Simulation summary

HSE03 predicts that In3AlGa4As8 in Pm (remark: doubtful: it includes the strain energy of another functional's geometry) has an enthalpy of mixing ΔH<sub>mix</sub> from the Amm2 end members In<sub>3</sub>Ga<sub>5</sub>As<sub>8</sub> and In<sub>3</sub>Al<sub>5</sub>As<sub>8</sub> of 0.426 meV per atom. DFT-r2SCAN gives ordered In<sub>0.375</sub>Al<sub>0.375</sub>Ga<sub>0.25</sub>As in Pm (remark: doubtful: it includes the strain energy of another functional's geometry) an enthalpy of mixing ΔH<sub>mix</sub> from the Amm2 end members In<sub>3</sub>Ga<sub>5</sub>As<sub>8</sub> and In<sub>3</sub>Al<sub>5</sub>As<sub>8</sub> of 0.267 meV per atom.